DFT results

(100)-oriented AlBP2 surface (Pmn2_1, orthorhombic), 12.1-Å-thick slab
functional: SCAN+rVV10
ionisation energy: 5.47 eV